Q: What does DFT-r2SCAN give for SrPt2In2 (space group I4/mmm)?
A: The cell volume per atom is 23.1 Å³ per atom.

Q: What does r2SCAN+U give for NaUI4Cl2 (space group C2)?
A: The cell volume per atom is 40.1 Å³ per atom.